PBE0 predicts that a neutral O vacancy (site 4 of 9) in La5YO9 [Cm] (45-atom cell) has a theoretical largest eigenvalue gap in the neighborhood of the Fermi level of 3.878 eV and a theoretical electronic gap between occupied and empty levels of 2.117 eV. HSEsol predicts that a Ru(Ta) center in TaNbO5 [#26] (1 in 4) (remark: doubtful) has a theoretical largest eigenvalue gap in the neighborhood of the Fermi level of 1.786 eV. PBEsol predicts that Cd2MnS3 [#156] (remark: not the ground state) has a theoretical largest eigenvalue gap in the neighborhood of the Fermi level of 0.474 eV and a theoretical electronic gap between occupied and empty levels of 0.474 eV. HSE06@PBE gives Hf4SnGeSi2O16 [P-4m2] a theoretical largest eigenvalue gap in the neighborhood of the Fermi level of 5.343 eV and a theoretical electronic gap between occupied and empty levels of 5.343 eV. LDA predicts that an Al(In) (q = 0) center in In2GaAlO6 [#187] (30-atom cell) has a theoretical largest eigenvalue gap in the neighborhood of the Fermi level of 1.634 eV and a theoretical electronic gap between occupied and empty levels of 1.634 eV. PBE gives GaAl5P3As3 [P1] a theoretical largest eigenvalue gap in the neighborhood of the Fermi level of 1.450 eV and a theoretical electronic gap between occupied and empty levels of 1.450 eV. HSE06 gives Ge4STeSe2 [#6] a theoretical largest eigenvalue gap in the neighborhood of the Fermi level of 1.162 eV and a theoretical electronic gap between occupied and empty levels of 1.162 eV. HSE06 predicts that a Zn(i) (q = 0) center in Zn3S2Se [#8] (under +1.2% of biaxial strain in the (11-20) plane ({110} on the underlying cubic axes), 24-atom cell) has a theoretical largest eigenvalue gap in the neighborhood of the Fermi level of 1.007 eV and a theoretical electronic gap between occupied and empty levels of 0.610 eV. LDA predicts that SiGe [R-3m] has a theoretical largest eigenvalue gap in the neighborhood of the Fermi level of 0.316 eV and a theoretical electronic gap between occupied and empty levels of 0.316 eV. In the lab, Si0.5Ge0.5 (alloy, amorphous) shows an optical gap of 1.43 eV (film, hydrogenated a-Si,Ge:H, about 50 at.% Ge, magnetron sputtered, Tauc plot). PBEsol predicts that β-Ge3N4 [P63/m] has a theoretical largest eigenvalue gap in the neighborhood of the Fermi level of 2.088 eV and a theoretical electronic gap between occupied and empty levels of 2.088 eV. r2SCAN+D3(BJ)-ATM gives HfZrS2Se2 [#156] (under +2.4% of biaxial strain in the (0001) plane) a theoretical largest eigenvalue gap in the neighborhood of the Fermi level of 0.851 eV and a theoretical electronic gap between occupied and empty levels of 0.851 eV. PBEsol predicts that Sn3STe2 [#164] (remark: doubtful: the k-points may have missed a band edge, or a crossing of bands) has a theoretical largest eigenvalue gap in the neighborhood of the Fermi level of 0.231 eV and a theoretical electronic gap between occupied and empty levels of 0.231 eV.